Simulation summary

compound, theory, remark, result, measured
Fm3̄m CdF₂ (110) contacted by Fm3̄m ScSb (100), r2SCAN+rVV10 with HSE06 band edges, this method failed a lab check: a barrier's change between two metals on one substrate, Schottky barrier Φn 0.277 eV; Schottky barrier Φp 4.95 eV, -
C2/m Ga₂O₃ (100)/C2/m Al₂O₃ (100) heterojunction, r2SCAN+rVV10 with HSE06 band edges, -, valence band offset of Ga₂O₃ with respect to Al₂O₃ -0.555 eV; conduction band offset of Ga₂O₃ with respect to Al₂O₃ -3.03 eV, "the interface of Ga2O3 with Al2O3: conduction band offset 1.65 eV (Al2O3's edge is the higher, film on (-201) Ga2O3, XPS); the interface of Ga2O3 with Al2O3 (γ): valence band offset 0.74 eV (Ga2O3's edge is the higher, film, γ-Al2O3 on β-Ga2O3, XPS)"
PtTeS on MoSSe, r2SCAN+rVV10 with HSE06 band edges, -, conduction band offset of PtTeS with respect to MoSSe -1.44 eV, -
β-In0.25Ga1.75O3/β-Al1.25In0.25Ga0.5O3 on β-Al0.25In0.25Ga1.5O3(001), a dielectric-dependent hybrid with spin–orbit coupling, this method failed a lab check: barrier for holes, valence band offset of β-In₀.₂₅Ga₁.₇₅O₃ with respect to β-Al₁.₂₅In₀.₂₅Ga₀.₅O₃ 0.244 eV, -
P4/nmm BaHBr (001) deposited on Cmcm InVO₄ (112), r2SCAN+rVV10, -, work per unit area to separate the interface into two free surfaces 0.523 J/m^2; smallest cross-interface atomic separation 2.50 angstrom; interfacial dipole shift -1.49 eV, -
F4̄3m BeSe (110)/P3₁21 AlAsO₄ (011̄2) heterojunction, r2SCAN+rVV10 with HSE06 band edges, -, valence band offset of BeSe with respect to AlAsO₄ 3.37 eV; conduction band offset of BeSe with respect to AlAsO₄ 0.477 eV, -
P6₃mc ZnO (112̄0) deposited on I4̄2d AgGaTe₂ (101), r2SCAN+rVV10, -, work per unit area to separate the interface into two free surfaces 0.723 J/m^2; smallest cross-interface atomic separation 1.87 angstrom; interfacial dipole shift -0.309 eV, -
Pca2₁ HfO₂ (100)/P4₂/nmc ZrO₂ (001) heterojunction, r2SCAN+rVV10 with HSE06 band edges, -, valence band offset of HfO₂ with respect to ZrO₂ 0.246 eV; conduction band offset of HfO₂ with respect to ZrO₂ 0.594 eV, -